ordered In$_{0.2}$Al$_{0.8}$As$_{0.5}$Sb$_{0.5}$ (P1), P$_{As}$ center (site 2 of 5), 1 in every 10 substituted; DD-PBE0; computed max. energy gap near E$_{F}$: 0.846 eV; computed E$_{LUMO}$ − E$_{HOMO}$: 0.846 eV
Ta$_{2}$W$_{3}$S$_{10}$ (Cm), atomically thin sheet, 2 ML; vdW-DF-C09; vacuum work function: 5.99 eV